{"formula": "bare (110) face of RuAl", "case": "surface Al atom (bonded to 6 Ru and 2 Al, and to O of the adsorbate; level with the adsorbate-free surface's top heavy atom) beside reacted MoO2Cl2 (split into Cl2MoO (on Al and Ru) and O (on Al and Ru)), coverage 1.00 per nm²", "xc": "RPBE ΔSCF on r2SCAN+rVV10 geometries", "remark": "its lab check passed, but had no case like this; its calibration, in a metal, may not carry over; other products may be lower", "Al 2p3/2 binding energy (referenced to the Fermi level, calibrated to one measured line) [eV]": 72.14}
{"formula": "gas-phase reaction Bi(OH)2 → Bi(OH) + OH", "xc": "ωB97M-V//PBE0-D3(BJ)", "remark": "not checked against measurements", "bond dissociation enthalpy at 298 K [kJ/mol]": 259.8, "ΔGr at 298 K and 1 bar [kJ/mol]": 222, "ΔGr at 500 K and 1 bar [kJ/mol]": 195, "ΔGr at 700 K and 1 bar [kJ/mol]": 169}
{"formula": "the gas-phase dissociative ionization e⁻ + Mo(PF3)3 → Mo(PF3)2 + PF3⁺ + 2 e⁻", "xc": "ωB97M-V//ωB97X-D3(BJ)", "remark": "not checked against measurements; a ground state's spin is unsure", "minimum energy thermochemically required for the reaction at 0 K [eV]": 13.90}
{"formula": "fluorinated beta-Ga2O3(010), 11.6 F/nm²", "case": "reaction Ga* + 3 F* + Hacnac(g) → Ga vacancy + GaF2(acnac)(g) + HF(g) (acnac = 4-iminopent-2-en-2-olate) at a top Ga atom (originally bonded to 3 F and 2 O), 1.37 nm² cell", "xc": "r2SCAN+rVV10", "remark": "this method missed its lab check on which materials etch; the surface is metastable, as it has a lower form", "overall reaction energy per atom removed [eV]": 3.81}
{"formula": "amorphous In-Ga-Zn-O (In:Ga:Zn = 5:1:6)", "case": "O atom (bonded to 1 In and 3 Zn; 3.09 Å from the defect) at interstitial H (charge -1; as H on metal; nearest metals In at 1.9 Å, Zn at 1.9 Å, Zn at 2.4 Å, In at 2.5 Å and Ga at 3.2 Å)", "xc": "LAK on r2SCAN geometries", "remark": "such values missed their lab check; a learned potential made the glass; usually not the lowest form at this charge; the sign means little, as η is near 1", "¹⁷O quadrupolar coupling constant C_Q [MHz]": 1.92}
{"formula": "α-Al2O3", "sg": "R-3c", "case": "V_Al center, charge -1, spin 1, about C1 symmetry, nucleus: Al with 6 O at 1.83 to 1.99 Å, 1.93 Å from the atom with the most spin", "xc": "PBEsol on HSE06 geometries", "quadrupole coupling constant CQ(²⁷Al) [MHz]": 3.17, "atomic spin population (Voronoi partitioning) [electrons]": -0.003}
{"formula": "amorphous SiO2 surface bearing 4.1 OH per square nanometer", "case": "etch step (*O)SiF3 + HBr(g) → *OH + SiBrF3(g) (HBr breaking the last Si-O back bond; once the site has reacted with 2 HF), at the Si that starts bonded to F at 1.56, F at 1.57, F at 1.57 and O at 1.60 Å, whose 1.60 Å bond breaks, 1.45 nm² cell", "xc": "HSE06-D3(BJ)//r2SCAN+rVV10", "remark": "not checked against measurements; one patch of a glass that a learned potential made; one site of one small amorphous model; the surface is metastable, as it has a lower form", "reactant adsorption energy (negative if bound) [eV]": -0.41, "ΔE_rxn with reactants and products at infinite separation [eV]": 0.54, "rxn energy (sep. reactants → sep. products, best site found) [eV]": 0.39, "E(adsorbed products) − E(separated reactants) [eV]": 0.12}
{"formula": "the gas-phase dissociative ionization e⁻ + BClI2 → BClI⁺ + I + 2 e⁻", "xc": "CCSD(T)//ωB97X-D3(BJ)", "remark": "not checked against measurements", "minimum energy thermochemically required for the reaction at 0 K [eV]": 10.32}
{"formula": "free pair of neutral chlorine and chromium atoms", "case": "lowest electronic state found, spin-unrestricted", "xc": "scalar-relativistic r2SCAN", "number of excess majority-spin electrons at a distance of 0.2 Å": 1, "number of excess majority-spin electrons at a distance of 0.25 Å": 1, "number of excess majority-spin electrons at a distance of 0.3 Å": 1, "number of excess majority-spin electrons at a distance of 0.35 Å": 1, "number of excess majority-spin electrons at a distance of 0.4 Å": 3, "number of excess majority-spin electrons at a distance of 0.45 Å": 1}
{"formula": "zinc-blende SiGe", "case": "C_Si–V_Si complex, an ordered alloy, net spin 1 μB at charge -1 and 0 μB at charge -2", "xc": "r2SCAN", "remark": "the spin is unsure; the same atoms are lower as another defect", "offset ΔQ of the potential energy curve minima for charge states -1 and -2 [amu^½ Å]": 2.19, "largest atom displacement on changing charge state, -1/-2 [Å]": 0.14}
{"formula": "anatase cell of 8 TiO2 units with 2 Y and 1 Mo occupying Ti positions", "case": "lowest arrangement found, stress-free, space group P1", "xc": "PBEsol", "remark": "not checked against measurements; the anatase cell is partly reconstructed", "lowest Γ-point optical phonon frequency (24-atom cell, no LO-TO splitting) [1/cm]": 46, "ω_max(Γ) (optical modes, 24-atom cell, no LO-TO splitting) [1/cm]": 852}
{"formula": "TiF(NH3)⁻ formation by electron attachment to gas-phase TiF2(NH3) with loss of a neutral fluorine atom", "xc": "r2SCAN-D4//ωB97X-D3(BJ)", "remark": "not checked against measurements", "minimum energy thermochemically required for the reaction at 0 K [eV]": 6.13}
{"formula": "reaction Ni(Me-amd)* → Ni* + Me-amd* on Ni/Si-terminated NiSi(111)", "case": "Me-amd: N,N'-dimethylacetamidinate", "xc": "RPBE//rev-vdW-DF2", "remark": "this method puts whole depositions too far uphill", "reaction energy at infinite separation of the adsorbed species [eV]": 0.15}
{"formula": "low-density non-crystalline InGaZnO4 (mass density 5.24 g/cm³)", "case": "Ga atom (with a share of the trapped electrons; neighbours O at 1.86, 1.89 and 1.95 Å; nearest metal Ga at 2.58 Å; 1.44 Å from the defect) at an O vacancy holding one H (charge -1; as H on metal; the missing O was bonded to 2 Ga and 1 Zn; nearest metals Ga at 1.4 Å, Ga at 1.4 Å, Zn at 1.9 Å, Ga at 3.8 Å and In at 3.8 Å)", "xc": "r2SCAN ΔSCF", "remark": "not checked against measurements; a learned potential made the glass; metals trap two of the electrons, and in HSE06 such forms are almost never as stable as charge +1; without the cell's charged background, about 0.2 eV higher per unit of positive charge", "ΔEB(Ga 2p) with respect to the pristine-film Ga average [eV]": -0.41}
{"formula": "gaseous ZnI", "case": "name: zinc monoiodide", "xc": "ωB97M-V//ωB97X-D3(BJ)", "remark": "not checked against measurements; probably a little low, as the bonds to iodine come out too short", "vertical electron affinity [eV]": 1.97, "VDE of the anion [eV]": 2.65}
{"formula": "amorphous oxide of In and Zn in the atomic ratio 1:1", "case": "In atom (bonded to 5 O; 3.66 Å from the defect) at an O vacancy holding one H (charge +1; as H on metal; the missing O was bonded to 1 In and 3 Zn; nearest metals Zn at 1.7 Å, In at 2.2 Å, Zn at 2.4 Å, Zn at 2.5 Å and In at 3.3 Å)", "xc": "r2SCAN", "remark": "such values missed their lab check, which had only other elements; a learned potential made the glass", "¹¹⁵In nuclear quadrupole coupling constant (C_Q) [MHz]": -112, "asymmetry parameter η of the electric field gradient tensor": 0.22}
{"formula": "detachment of a ligand from Ru(acac)3* to form Ru(acac)2* and acac* on the (10-15) facet of ruthenium", "case": "acac: acetylacetonate", "xc": "harmonic transition-state theory on RPBE//rev-vdW-DF2", "remark": "the barrier may be too low, as DFT didn't follow the whole path; the barrier may be far too high, as the path may not begin at the reactant's lowest pose", "200 °C forward rate constant, log10(k/s⁻¹)": 3.2, "300 °C forward rate constant, log10(k/s⁻¹)": 4.8, "400 °C forward rate constant, log10(k/s⁻¹)": 6.0, "base-10 logarithm of the per-site reverse rate constant in s⁻¹ at 300 °C and unit coverages": -11.3, "log10 of the probability of reaction per surface impingement from the gas at 300 °C": -4.6}
{"formula": "reaction Sc(C2H5)Cp2* → ScCp2* + C2H5* on Al/Sc-terminated Al3Sc(111)", "xc": "RPBE//rev-vdW-DF2", "remark": "the saddle has no imaginary mode on a rigid slab", "transition-state energy relative to the adsorbed reactant [eV]": 0.00}
{"formula": "regular In-O bond near the interface of amorphous Al2O3 on cubic bixbyite (Ia3̄) In2O3(001)", "case": "0.3 Å into the amorphous Al2O3 from interface 1, total charge 0, reaction: In-O + H2 → In-H + H-O", "xc": "r2SCAN+rVV10", "remark": "one path at one site in one model; the bonds that change differ from those named; not checked against measurements", "energy of the initial state with respect to the neutral site plus free H2 [eV]": 0.92, "transition-state energy, ETS, with the bare neutral site and H2 in the gas phase as the energy zero [eV]": 1.15}
{"formula": "β-Si3N4", "sg": "P63/m", "case": "Mg_Si center, charge -1, spin 1/2, about Cs symmetry, nucleus: Si with 4 N at 1.73 to 1.74 Å, 3.34 Å from the atom with the most spin, mean of 4 alike", "xc": "HSE06", "remark": "the isotropic part lacks core polarization", "²⁹Si Fermi contact term [MHz]": 3.35, "b(²⁹Si) (A∥ = a + 2b) [MHz]": -0.54}
{"formula": "diamond-cubic Ge", "sg": "Fd-3m", "case": "Ti on Ge's site, net spin 0 μB at charge 0 and 1 μB at charge -1", "xc": "HISS", "remark": "such values missed their lab check", "PL band width W(0 K) for electron capture by the 0 state [eV]": 0.06, "emission bandwidth at 0 K for hole capture by a center of charge -1 [eV]": 0.06}
{"formula": "the aqueous cleavage of the Ge-H bond of GeH(GeH3)2-H (a cluster model of germanium) by acid hydrolysis with H3O⁺", "case": "3 further explicit waters, etchant at 1 mol/L, direct path with no adduct", "xc": "ωB97M-V/SMD//B3LYP-D4", "remark": "this method missed its lab check; the change with temperature is unreliable; ωB97M-V's barriers for Ge and SiGe are far above those from measured etch rates", "largest free energy barrier at 80 °C measured from the reactants or any preceding minimum [kJ/mol]": 150.2, "log10 k (Eyring, per bond, k in s⁻¹, 80 °C, 1 M etchant)": -9.4, "largest free energy barrier at 160 °C measured from the reactants or any preceding minimum [kJ/mol]": 164.2, "log10 k (Eyring, per bond, k in s⁻¹, 160 °C, 1 M etchant)": -6.8}
{"formula": "hydrogen-containing amorphous carbon (36 at.% H, cell formula C96H54)", "case": "one Kr atom, at one cell's lowest site, centred 2.79 Å from the nearest atom of the undisturbed glass, closest contact Kr to H 2.81 Å", "xc": "r2SCAN on r2SCAN+rVV10 geometries", "remark": "not checked against measurements; the glass is a bond-switching model", "binding energy of the dissolved species in the host (free gas as zero, negative if bound) [eV]": -0.04}
{"formula": "Si:B (Fd-3m, [B] = 3.9×10²⁰ cm⁻³, 0.781% of Si sites)", "case": "periodic array of neutral dopants, at the undoped r2SCAN lattice", "xc": "r2SCAN", "average relative lattice constant change expected on relaxing the supercell [%]": -0.229, "(Δa/a)/N_dopant [Å³]": -5.92}
{"formula": "amorphous In-Ga-Zn-O (In:Ga:Zn = 2:1:1)", "case": "O atom (bonded to 2 In and 1 Ga; 3.91 Å from the defect) at interstitial H (charge -1; as H on metal; nearest metals Zn at 1.6 Å, Ga at 1.8 Å, In at 3.0 Å, In at 3.2 Å and Zn at 3.3 Å)", "xc": "r2SCAN", "remark": "not checked against measurements; a learned potential made the glass; usually not the lowest form at this charge; without the cell's charged background, about 0.2 eV higher per unit of positive charge; with the core hole its sign may differ", "initial-state chemical shift of the O 1s binding energy from its mean in the defect-free film [eV]": 0.33, "O 1s binding energy shift without final-state effects, relative to the same atom in the absence of the defect [eV]": -0.05}
{"formula": "gas-phase reaction SrEt2 → SrEt + Et", "xc": "a collision-limit estimate on r2SCAN-D4//PBE0-D3(BJ)", "remark": "not checked against measurements", "log10(k∞,max/s⁻¹) at 200 °C": 1.4, "log10(k∞,max/s⁻¹) at 300 °C": 4.4, "log10(k∞,max/s⁻¹) at 400 °C": 6.6}
{"formula": "MgO", "sg": "Fm-3m", "case": "interstitial Zn", "xc": "r2SCAN", "Zn–O nearest-neighbour bond length for charge 0 [Å]": 1.99}
{"formula": "SiGe (F-43m) with Tl on 6.25% of the Si sites (1.5×10²¹ cm⁻³)", "case": "ordered alloy, periodic array of neutral dopants, at the undoped r2SCAN lattice, no spin-orbit coupling", "xc": "LAK on r2SCAN geometries", "remark": "not checked against measurements", "dopant-induced energy shift of the lowest-lying state split from the valence-band edge [eV]": -0.843, "spectral weight of the lowest sublevel of the split valence band edge [%]": 18, "shift caused by doping in the second lowest of the levels split from the top of the valence band [eV]": 0.375, "spectral weight (SW) of the second lowest of the levels split from the top of the valence band [%]": 78}
{"formula": "amorphous In-Ga-Zn-O (In:Ga:Zn = 2:1:3)", "case": "In atom (bonded to 5 O and 1 H; to 6 O without the defect; 2.04 Å from the defect) at an O vacancy holding two H (charge 0; as two H on metals; the missing O was bonded to 1 In, 1 Ga and 2 Zn; nearest metals Ga at 1.9 Å, Zn at 2.1 Å, Zn at 2.1 Å, In at 2.4 Å and Zn at 3.3 Å)", "xc": "HSE06 on r2SCAN geometries", "remark": "such values missed their lab check, which had only other elements; a learned potential made the glass", "¹¹⁵In nuclear quadrupole coupling constant (C_Q) [MHz]": 208}
{"formula": "the gas-phase ion-pair formation e⁻ + ZnH(CF3) → Zn(CF3)⁺ + H⁻ + e⁻", "xc": "PBE0-D3(BJ)//ωB97X-D3(BJ)", "remark": "not checked against measurements", "minimum energy thermochemically required for the reaction at 0 K [eV]": 10.77}
{"formula": "free pair of neutral molybdenum and bismuth atoms", "case": "lowest electronic state found, spin-unrestricted", "xc": "scalar-relativistic Hartree-Fock", "remark": "unlike r2SCAN's", "number of excess majority-spin electrons at a distance of 0.4 Å": 3, "number of excess majority-spin electrons at a distance of 0.5 Å": 3, "number of excess majority-spin electrons at a distance of 1.4 Å": 5, "number of excess majority-spin electrons at a distance of 1.5 Å": 5, "number of excess majority-spin electrons at a distance of 1.6 Å": 5, "number of excess majority-spin electrons at a distance of 1.8 Å": 5}
{"formula": "Pt_2/Si(100)-p(2×2), clean, asymmetric dimers", "case": "lowest form found, including any reaction with the surface", "xc": "PBEsol", "remark": "the same calculation in r2SCAN+rVV10 missed its lab check; it reacts with the surface, and a lower structure may well be missing; the program warned about an electronic state", "mean adsorption energy per atom relative to free atoms (positive = exothermic) [eV]": 6.17}